DFT results

With r2SCAN+rVV10, we obtain for a shorted capacitor of polar (Pca21) ZrO2 (111) between Ru(0001) electrodes (6 cation planes thick, hcp Ru strained to fit the film, abrupt single-domain model, polarization counted from cubic fluorite, with 1/2 O added for each outermost cation at its top interface, polarized away from the top interface) (remark: not checked against measurements; includes any change in the interface's reconstruction) an energy relative to the stoichiometric interface (O₂ reference at 0 K, uncorrected) of -2.53 eV per O added.